Simulation summary

## cleavage of the CF₃CFBr–F bond in gas-phase C₂F₅Br, parent molecule: bromopentafluoroethane
CCSD(T)//ωB97X-D3(BJ) results
remark: not checked against measurements
bond dissociation energy at 0 K: 4.94 eV

## the gas-phase dissociation GaH3(CO) → GaH2(CO) + H
ωB97M-V//ωB97X-D3(BJ) results
remark: not checked against measurements
bond dissociation energy at 0 K: 3.26 eV

## the gas-phase dissociation TaF(NH2) → Ta(NH2) + F
r2SCAN-D4//ωB97X-D3(BJ) results
remark: not checked against measurements; a ground state's spin is unsure
bond dissociation energy at 0 K: 6.65 eV

## cleavage of the RuH(CO)–H bond in gas-phase RuH₂(CO)
CCSD(T)//ωB97X-D3(BJ) results
remark: not checked against measurements
bond dissociation energy at 0 K: 2.97 eV

## the gas-phase dissociation Mo(NtBu)Cl → MoCl + NtBu
r2SCAN-D4//ωB97X-D3(BJ) results
remark: not checked against measurements
bond dissociation energy at 0 K: 4.56 eV

## gas-phase dissociation AsH(NMe2) → AsH + NMe2
B2GP-PLYP-D3(BJ)//ωB97X-D3(BJ) results
remark: not checked against measurements
bond dissociation energy at 0 K: 2.38 eV

## gas-phase dissociation Zr(OMe)4 → Zr(OMe)3 + OCH3
ωB97M-V//ωB97X-D3(BJ) results
remark: not checked against measurements
bond dissociation energy at 0 K: 4.81 eV

## gas-phase dissociation ZnMe2(thf) → ZnMe(thf) + CH3, thf: tetrahydrofuran
r2SCAN-D4//ωB97X-D3(BJ) results
remark: not checked against measurements
bond dissociation energy at 0 K: 2.97 eV

## the gas-phase dissociation Co(O2CH) → Co + O2CH
CCSD(T)//ωB97X-D3(BJ) results
remark: not checked against measurements
bond dissociation energy at 0 K: 4.29 eV

## Fe(OH)₂(g) dissociating to Fe(OH)(g) and OH(g)
PBE0-D3(BJ)//ωB97X-D3(BJ) results
remark: not checked against measurements; a ground state's spin is unsure
bond dissociation energy at 0 K: 4.44 eV

## gas-phase dissociation Ti(NH2)2(NMe2) → Ti(NH2)(NMe2) + NH2
PBE0-D3(BJ)//ωB97X-D3(BJ) results
remark: not checked against measurements; a structure keeps a stray imaginary mode
bond dissociation energy at 0 K: 3.99 eV

## cleavage of the SiCl(SH)–Cl bond in gas-phase SiCl₂(SH)
r2SCAN-D4//ωB97X-D3(BJ) results
remark: not checked against measurements
bond dissociation energy at 0 K: 3.09 eV